Simulation summary

Task: estimate the r2SCAN+D3(BJ) result for a neutral Se-on-Pt antisite (site 1 of 5) in Pt5SSe8Te (space group P3m1) (supercell size: 45 atoms, reference: pure elements).
Answer: formation energy 1.94 eV

Q: What does PBEsol give for a neutral As-site vacancy (site 3 of 6) in In5AlAs6 (space group Pm) (supercell size: 24 atoms, reference: pure elements)?
A: The formation energy is 2.26 eV.

Q: What does PBEsol give for a neutral vanadium-on-Hf antisite in HfV3Ga2N2 (space group P3m1) (supercell size: 32 atoms, reference: pure elements)?
A: The formation energy is 0.31 eV.

Task: estimate the PET-OMAD-S (machine-learned potential) result for a neutral C-site vacancy (site 1 of 2) in Hf4C3S (space group P63/mmc) (supercell size: 48 atoms, reference: pure elements).
Answer: formation energy 1.67 eV

Task: estimate the LDA result for a neutral Se-site vacancy (next to 4 Mo) in NaMo6Se8 (space group R-3) (supercell size: 30 atoms, reference: pure elements) (remark: doubtful: it includes the strain energy of another functional's geometry).
Answer: formation energy 3.39 eV

Task: estimate the rMS-RPBEl result for a neutral Hf-site vacancy (site 1 of 2) in Hf3Zr2C4N (space group R-3m) (supercell size: 30 atoms, reference: pure elements) (remark: doubtful: it includes the strain energy of another functional's geometry).
Answer: formation energy 9.05 eV

Q: What does PET-MAD-S 1.6 (machine-learned potential) give for the neutral N self-interstitial in Ca5TaN4F2 (space group Amm2) (supercell size: 36 atoms, reference: pure elements)?
A: The formation energy is -2.61 eV.

Q: What does PBEsol give for a neutral Li interstitial in Ga4NAs3 (space group Amm2) (32-atom cell, from the pure elements)?
A: The formation energy is -1.17 eV.

Q: What does LDA give for a neutral F-site vacancy in HgMnF6 (space group R-3) (supercell size: 32 atoms, reference: pure elements) (remark: doubtful: it includes the strain energy of another functional's geometry)?
A: The formation energy is 3.33 eV.

Q: What does SevenNet-l3i5 (machine-learned potential) give for a neutral Te-site vacancy (site 2 of 2) in In5Te6 (space group C2/m) (In-rich case, periodic cell with 33 atoms)?
A: The formation energy is 0.34 eV.

Q: What does SevenNet-l3i5 (machine-learned potential) give for a neutral Ti vacancy (next to 6 N) in Ti2Nb4CN5 (space group P1) (36-atom cell, from the pure elements)?
A: The formation energy is 2.16 eV.

Q: What does r²SCAN give for a neutral Bi-site vacancy in Zr4Bi3 (space group I-43d) (Zr-rich case, periodic cell with 28 atoms)?
A: The formation energy is 0.91 eV.